First-principles data

| Crystal | System | Theory | Remark | Result |
|---|---|---|---|---|
| N interstitial near the SiO$_2$/Si$_3$N$_4$ interface | 1.1 Å deep in a-SiO$_2$ from interface 2, 1 N + 1 Si bonded in charge state +1, 3 Si bonded in charge state -3 | HISS | one site in one model; its depth differs with its charge; the same calculation in HSE06 missed its lab check | (+1/-1) charge transition level above the a-Si$_3$N$_4$ VBM 1.05 eV |
| interstitial-type H defect near the boundary of non-crystalline Al$_2$O$_3$ on non-crystalline Si$_3$N$_4$ | 1.1 Å from interface 2 in a-Si$_3$N$_4$, bonded to 1 O for q = +1 and to 1 Al + 1 Si for q = -1 | r²SCAN | one site in one model; a metastable level in HSE06; the same calculation in HSE06 missed its lab check | (0/-1) charge transition level above the a-Si$_3$N$_4$ VBM 0.59 eV |